DFT-HSE06 gives near-interface Fe interstitial in Si₄O₅N₂/Si(001) (0.2 Å into the Si from interface 2, bonded to 1 N + 4 Si at charge +2, bonded to 1 N + 5 Si at charge -1) (remark: one site in one model; one charge is only metastable; includes rebonding) a vertical CTL (0 → +1) referenced to the Si VBM of 0.77 eV, a relaxation energy after the vertical transition from charge 0 to +1 of 0.38 eV and a mass-weighted displacement ΔQ between charge states +1 and 0 of 5.0 amu^½ Å.

DFT-HSE06 gives an O vacancy near the interface of Si2N2O on Si(001) (1.8 Å into the amorphous Si2N2O from interface 2, at a site bonded to 2 Si) (remark: one site in one model; the defect moves or rebonds away from this site; its rebonding leaves an atom further out short of a bond; this method missed its lab check) a vertical CTL (+1 → 0) referenced to the Si VBM of 0.91 eV, a relaxation energy after the vertical transition from charge +1 to 0 of 0.27 eV, a vertical CTL (0 → +1) referenced to the Si VBM of 0.29 eV, a relaxation energy after the vertical transition from charge 0 to +1 of 0.36 eV and a mass-weighted displacement ΔQ between charge states +1 and 0 of 2.4 amu^½ Å.

DFT-HSE06 gives an O vacancy near the interface of Hf0.5Zr0.5O2/SiO2 on Si(001) (1.0 Å into the amorphous SiO2 from interface 4, the lower (001) face of Si against SiO2, at a site bonded to 2 Si) (remark: one site in one model; a metastable level; not converged with the cell's size; this method missed its lab check; includes rebonding) a vertical CTL (+1 → +2) referenced to the Si VBM of 0.02 eV, a relaxation energy after the vertical transition from charge +1 to +2 of 0.64 eV and a mass-weighted displacement ΔQ between charge states +2 and +1 of 10.1 amu^½ Å.

DFT-HSE06 predicts that H_i near the interfaces of the ZrO₂/SiO₂/Si(001) stack (1.3 Å into the amorphous SiO2 from interface 1, the upper (001) face of Si against SiO2, bonded to 1 O at charge +1, bonded to 1 Si at charge -1) (remark: one site in one model; its rebonding leaves an atom further out short of a bond; not converged with the cell's size; its depth differs with its charge; this method missed its lab check; includes rebonding) has a vertical CTL (0 → -1) referenced to the Si VBM of 1.33 eV, a relaxation energy after the vertical transition from charge 0 to -1 of 0.70 eV and a mass-weighted displacement ΔQ between charge states 0 and -1 of 12.7 amu^½ Å.

DFT-HSE06 predicts that a silicon monovacancy near the interface of HfO₂ with the (001) face of silicon (4.6 Å into the Si from interface 2, the lower (001) face of Si against HfO2, at a site bonded to 4 Si) (remark: one site in one model; a nearby site is lower; a lower state of another sort isn't counted; the defect moves or rebonds away from this site; not converged with the cell's size; this method missed its lab check; includes rebonding) has a vertical CTL (0 → -1) referenced to the Si VBM of 1.28 eV, a relaxation energy after the vertical transition from charge 0 to -1 of 0.36 eV, a vertical CTL (-1 → 0) referenced to the Si VBM of 0.44 eV, a relaxation energy after the vertical transition from charge -1 to 0 of 0.47 eV and a mass-weighted displacement ΔQ between charge states 0 and -1 of 10.6 amu^½ Å.